Calculated properties

According to r²SCAN+U, TaVF6 (space group R-3m) has a calculated Eg^dir of 1.04 eV and a calculated SOC-corrected band gap of 0.71 eV.
According to DFT-r2SCAN, cubic Rh7La4As6 (space group Im-3m, no. 229) has a formation enthalpy of -1.03 eV/atom.
According to DFT-r2SCAN, monoclinic Ni8Ge2As (space group C2/m, no. 12) has a calculated band gap of 0.00 eV.
At the r²SCAN+rVV10 level, triclinic C22H36F8I2N2O2 (space group P-1, no. 2) shows an average Bader volume of C of 7.6 Å3, an average Bader volume of H of 6.9 Å3, an average Bader volume of O of 13.7 Å3, an average Bader volume of N of 8.6 Å3, an average Bader volume of I of 45.5 Å3 and an average Bader volume of F of 15.3 Å3.
According to DFT-r2SCAN, orthorhombic PuNiTlS3 (space group Cmcm, no. 63) has an average Bader volume of Tl of 30.0 Å3, an average Bader volume of Ni of 12.6 Å3, an average Bader volume of Pu of 18.8 Å3 and an average Bader volume of S of 26.9 Å3.
According to DFT-r2SCAN, Mg6MnS8 (space group Fm-3m) has a closest Mn–S contact distance of 2.40 Å and a closest Mg–S contact distance of 2.58 Å.
At the r²SCAN+rVV10 level, rhombohedral ordered SnTe0.5Se0.5 (space group R3m, no. 160) shows an ε″ (interband, 0.5 eV) of 0.00, an ε″ (interband, 0.75 eV) of 0.08, an ε″ (interband, 1 eV) of 8.1, an ε″ (interband, 1.25 eV) of 14, an ε″ (interband, 1.5 eV) of 12 and an ε″ (interband, 2 eV) of 19.
According to DFT-r2SCAN, orthorhombic Al5Pd6Mn (space group Cmmm, no. 65) has an orbital-resolved DOS at EF for Mn 3d (eV⁻¹ per Mn atom) of 0.25, an orbital-resolved DOS at EF for Pd 4d (eV⁻¹ per Pd atom) of 0.20 and an orbital-resolved DOS at EF for Al 3p (eV⁻¹ per Al atom) of 0.31.
At the DFT-r2SCAN level, monoclinic ordered SrPt3Ge0.5Si0.5 (space group C2/m, no. 12) shows a D(EF) of 0.27 per eV per atom.
According to r²SCAN+rVV10, orthorhombic C7H16N2O (space group P21212, no. 18) has an energy offset between the first and second valence bands of 0.00 eV.
At the r²SCAN+U level, rhombohedral NiBi2GeO6 (space group R3, no. 146) shows an elastic shear modulus of 53.9 GPa, an elastic modulus of 141 GPa, a Poisson's ratio ν of 0.31, a mass density of 8.92 g/cc, a hydrostatic bulk modulus of 116 GPa and an AU of 0.86.
At the DFT-r2SCAN level, orthorhombic Co2La3Ge7 (space group Cmmm, no. 65) shows an average Bader charge of La of 1.45 e, an average Bader charge of Co of -0.39 e and an average Bader charge of Ge of -0.51 e.
According to DFT-r2SCAN, Zr12ZnAl3 (space group P4/mmm) has a Vzz(Zn) of 0.48 ×10²¹ V/m², a η of the EFG at Zn of 0.00, a Zn quadrupolar coupling constant CQ (absolute value) of 1.42 MHz and a highest nuclear quadrupole resonance frequency of zinc of 0.426 MHz.
According to DFT-r2SCAN, monoclinic NbTiHf (space group C2/m, no. 12) has a bare intraband plasma frequency ħω_p of 3.50 eV, a minimum Drude plasma frequency over polarization directions of 3.17 eV, a lowest plasmon energy of 13.24 eV, an opaque-surface solar absorptance α_sol of 38 %, a VLT (10 nm film) of 21 % and a width of the photon-energy range with hyperbolic dispersion of 0.00 eV.
At the DFT-r2SCAN level, tetragonal PtRb2Cl2F4 (space group I4/mmm, no. 139) shows an E above hull of 27 meV per atom, an E_coh of 3.54 eV/atom, a mass density of 4.60 g/cc and a ΔHf (incl. SOC) of -2.077 eV/atom.
According to DFT-r2SCAN, Sc3ZrSn (space group P21/m) has an elastic constant C46 of 6.4 GPa.